Computed values

formula & case & functional & remark & result \\
\hline
monolayer H-MoTe2 on a polar monolayer of α-In2Se3 & 2×2 on √3×√3 cells, rotated by 30°, the polar layer strained to fit, the polar layer's dipole away from H-MoTe2, which lies on its sixfold side & rev-vdW-DF2 with spin-orbit coupling & not checked against measurements; rough, as the gap is nearly or fully closed & valence band maximum relative to the vacuum above (at K in the supercell's folded zone) -4.965 eV; share of the valence band maximum on layer 1 from the bottom 1 %; share of the valence band maximum on layer 2 from the bottom 99 %; conduction band minimum relative to the vacuum above (at Γ in the supercell's folded zone) -5.098 eV; share of the conduction band minimum on layer 1 from the bottom 73 %; share of the conduction band minimum on layer 2 from the bottom 27 % \\
AbA-CbC-stacked bilayer of Janus MoSSe (S-Mo-Se, bottom to top) on MoSe₂ & stacking listed bottom to top, anions in uppercase, layers strained to a common in-plane lattice constant & LDA & not checked against measurements & valence band maximum relative to the vacuum above -4.816 eV; conduction band minimum relative to the vacuum above -3.926 eV \\
α-In₂Se₃-structured In₂S₃ single layer & relaxed from a polar start, fourfold metal below and sixfold above & r2SCAN+rVV10 & not checked against measurements; another form is lower than the polar one & valence band maximum relative to the vacuum above (at 0.25 of the way from Γ to M) -7.410 eV; conduction band minimum relative to the vacuum above (at Γ) -5.789 eV \\
5-layer stack of H-MoTe2 in AbA BcB CaC AbA BcB stacking & atomic planes listed from the bottom, A/B/C for anions and a/b/c for cations & r2SCAN+rVV10 & not checked against measurements & valence band maximum relative to the vacuum above (at Γ) -5.061 eV; share of the valence band maximum on layer 1 from the bottom 0.00 %; share of the valence band maximum on layer 2 from the bottom 3 %; share of the valence band maximum on layer 3 from the bottom 21 %; share of the valence band maximum on layer 4 from the bottom 52 %; share of the valence band maximum on layer 5 from the bottom 23 % \\